[r²SCAN+rVV10] monoclinic Zn3(AsO4)2·8H2O [C2/m, no. 12]: E_f = -1.26 eV atom⁻¹
[DFT (r2SCAN)] tetragonal ZnRb3H5 [I4/mcm, no. 140]: E_f = -0.31 eV atom⁻¹